DFT results

Task: estimate the RPBE//rev-vdW-DF2 result for NbCl5 adsorbed on Si-terminated NbSi2(10-12) precovered with 13.7 Si per nm² (1.53 nm² cell) (remark: the same calculation in rev-vdW-DF2 missed its lab check on clean surfaces; a ligand has nearly left the adsorbed molecule; the layer has a lower arrangement that the search missed).
Answer: adsorption energy, with more negative values meaning stronger binding -0.41 eV

Task: estimate the HSE06-D3//r2SCAN+rVV10 result for ClF3 on an isolated monolayer of WS2 (molecular adsorption, coverage 0.72 nm⁻²) (remark: not checked against measurements).
Answer: Ead (negative values indicate attraction to the surface) -0.33 eV

Task: estimate the ωB97M-V//r2SCAN+rVV10 result for Sn(NMe2)4 adsorbed on bare hexagonal La2O3(0001) (molecular adsorption, coverage 0.83 nm⁻²) (remark: not checked against measurements).
Answer: Ead (negative values indicate attraction to the surface) -2.42 eV

Task: estimate the rev-vdW-DF2 result for SiF4 on Cl-precovered (3.1 Cl/nm²) Ru/Si-terminated CsCl-type RuSi(110) (0.97 nm² surface supercell) (remark: this method missed its lab check on clean surfaces).
Answer: adsorption energy, with more negative values meaning stronger binding -0.25 eV and E_ads − E_ads(clean surface), positive if weaker -0.05 eV

Task: estimate the rev-vdW-DF2 result for CH3CH(CH3)OH on Rh(111) with 3.0 preadsorbed CH2CHCH2 per nm² (1.01 nm² surface supercell) (remark: this method missed its lab check on clean surfaces).
Answer: adsorption energy, with more negative values meaning stronger binding -0.67 eV

Task: estimate the rev-vdW-DF2 result for Al(CH3)3 adsorbed on the Mo(110) surface precovered with 5.3 × 10^14 Cl atoms/cm² (1.12 nm² surface supercell) (remark: this method missed its lab check on clean surfaces; an adsorbed state may be short-lived).
Answer: adsorption energy, with more negative values meaning stronger binding -1.17 eV and E_ads − E_ads(clean surface), positive if weaker 0.68 eV

Q: What does rev-vdW-DF2//r2SCAN+rVV10 give for ZnEt2 adsorbed on GaN(0001), with H on three in four of the top Ga atoms (molecular adsorption, coverage 0.95 nm⁻²) (remark: not checked against measurements; partly dissociated, with a bond stretched by over 18%; the slab has an unscreened polarization field; at best metastable, as a reacted form is lower in r2SCAN+rVV10; a bond of the surface opens)?
A: The Ead (negative values indicate attraction to the surface) is -1.07 eV.

Q: What does rev-vdW-DF2 give for PF3 adsorbed on Ni/Si-terminated NiSi(010) (axes b < a < c) (remark: this method missed its lab check)?
A: The adsorption energy, with more negative values meaning stronger binding is -1.04 eV and the formation energy taking HF(g), PH3(g) and H2(g) as reference states is -2.44 eV.

Task: estimate the optB88-vdW//rev-vdW-DF2 result for H2 adsorbed on Al/Cu-terminated θ-CuAl2(101) (remark: the same calculation in rev-vdW-DF2 missed its lab check).
Answer: adsorption energy, with more negative values meaning stronger binding -0.06 eV

Task: estimate the ωB97M-V//r2SCAN+rVV10 result for ClF3 on hydroxylated β-Ga2O3(010) carrying 5.8 on-top and 5.8 bridging OH groups per square nanometre (molecular adsorption, coverage 0.73 nm⁻²) (remark: not checked against measurements; partly dissociated, with a bond stretched by over 18%; at best metastable, as a reacted form is lower in r2SCAN+rVV10).
Answer: Ead (negative values indicate attraction to the surface) -0.92 eV

Task: estimate the RPBE-D3//r2SCAN+rVV10 result for Ru(EtCp)2 adsorbed on amorphous HfO2 with 6.7 F per nm² (molecular adsorption, coverage 0.84 nm⁻²) (remark: not checked against measurements; one small patch, and a learned potential made the glass; the surface is metastable, as it has a lower form).
Answer: Ead (negative values indicate attraction to the surface) -1.23 eV

Q: What does optB88-vdW//rev-vdW-DF2 give for AlH2(iPr-amd) adsorbed on Al-terminated NiAl(100) (iPr-amd: N,N'-diisopropylacetamidinate) (remark: the same calculation in rev-vdW-DF2 missed its lab check; some starts fell apart, so it may be short-lived)?
A: The adsorption energy, with more negative values meaning stronger binding is -3.15 eV and the formation energy relative to Al(s), CH4(g), NH3(g) and H2(g) is 2.78 eV.

Task: estimate the r2SCAN+rVV10 result for InMe3 adsorbed on fluorinated bixbyite Y2O3(111), with 9.3 F per nm² (coverage 0.52 per nm², intact) (remark: not checked against measurements; one of several forms of this termination).
Answer: Ead (negative values indicate attraction to the surface) -1.41 eV

Q: What does rev-vdW-DF2 give for WF6 adsorbed on bare WC(0001), ending in W (coverage 1.14 per nm², intact) (remark: the same calculation in r2SCAN+rVV10 missed its lab check; at best metastable, as a reacted form is lower in r2SCAN+rVV10)?
A: The Ead (negative values indicate attraction to the surface) is -1.56 eV.

Q: What does RPBE//rev-vdW-DF2 give for (CH3)3CNH2 on Ru(0001) with 3.1 Me-amd nm⁻² preadsorbed (1.59 nm² cell, Me-amd: N,N'-dimethylacetamidinate) (remark: the same calculation in rev-vdW-DF2 missed its lab check on clean surfaces)?
A: The adsorption energy, with more negative values meaning stronger binding is 0.17 eV.

Task: estimate the RPBE-D3//r2SCAN+rVV10 result for octafluorocyclobutane adsorbed on fluorinated wurtzite ZnO(10-10), with 11.9 F per nm² (molecular adsorption, coverage 0.75 nm⁻²) (remark: not checked against measurements; the surface is metastable, as it has a lower form).
Answer: Ead (negative values indicate attraction to the surface) -0.21 eV